Computed values

## Hf2TiSnO8 in P-42m
MACE-MPA-0 (machine-learned potential) results
remark: without LO-TO splitting
highest Γ-point phonon frequency: 713 cm-1

## Mo2S2SeTe in P3m1, under biaxial strain of +3% in the (0001) plane, other dimensions fixed
PBE+D3(BJ) results
remark: without LO-TO splitting
highest Γ-point phonon frequency: 413 cm-1

## AlGa5N6 in P31m, uniaxial ε_[11-20] = +2%, ε_⊥ = 0
HSE06@PBE results
calculated band gap: 3.14 eV

## trigonal Se in P3221, +0.8% uniaxial strain along [11-20]
PBE+D3(BJ) results
energy difference ΔE with respect to the unstrained lattice: 0.104 meV per atom
uniaxial stress σ (positive in tension): 0.181 GPa